rhombohedral LuYAl2O6 [R32] by MACE-MPA-0 (machine-learned potential) (remark: without LO-TO splitting) -> highest zone-center phonon 754 cm-1
Ga5P2Bi3 [Imm2] by DFT (PBE) -> formation energy -0.09 eV/atom
monoclinic TiNb3O8 [P2/m], in the TiV3O8 lattice by DFT (PBEsol) -> computed band gap 0.00 eV
Mn4GaAlB4 [C2/m] by DFT (PBEsol) -> magnetic moment 0.16 μB/atom
monoclinic OsRuAs4 [P2/m], under uniaxial strain of +1.5% in the [001] direction, other dimensions fixed by DFT (PBE) -> lowest optical phonon at the zone centre (negative if imaginary) 128.3 cm⁻¹
Al4SeS3 [Pm] by DFT (r2SCAN) -> lowest optical phonon at the zone centre (negative if imaginary) 73.01 cm⁻¹
monoclinic Ge2SSe [Cc] by WC -> hole mass (harmonic mean over directions) 0.413 m_e
trigonal TaSn4S10 [P-3m1], under uniaxial strain of +1.6% in the [1-100] direction by DFT (r2SCAN) -> density of states within about 0.4 eV of the Fermi level 0.167 states/eV per atom
monoclinic FeAsS [P21/c], biaxial ε∥ = -1.5%, (100) plane by DFT (r2SCAN) (remark: doubtful) -> electron effective mass 2.43 m_e
MgZnO2 [Cm] by MACE-MPA-0 (machine-learned potential) -> formation energy -2.18 eV/atom
cubic GeTe [Fm-3m] by hybrid DFT (HSE06) -> computed band gap 0.49 eV [measured: GeTe (R3m): optical gap 0.8 eV (crystalline, approximate absorption edge, probably Burstein-shifted above the true gap)]
orthorhombic Sn2BiNbO6 [Pmm2] by revTPSS (remark: doubtful: it includes the strain energy of another functional's geometry) -> formation energy -1.57 eV/atom
orthorhombic InAlN2 [Pna21] by DFT (PBEsol) -> volume 12.7 Å³/atom
orthorhombic Sc3Y2N5 [Immm] by DFT (PBE) (remark: doubtful: it includes the strain energy of another functional's geometry) -> formation energy -1.78 eV/atom
hexagonal Pd4GeSi [P-6], (0001)-plane biaxial strain: -2.25%, cell clamped out of plane by MACE-MPA-0 (machine-learned potential) -> energy relative to the unstrained cell 18.39 meV/atom, mean in-plane stress, positive in tension -9.247 GPa
CdZn3Se2Te2 [Pm] by DFT (r2SCAN) (remark: doubtful) -> hole mass (harmonic mean over directions) 0.487 m_e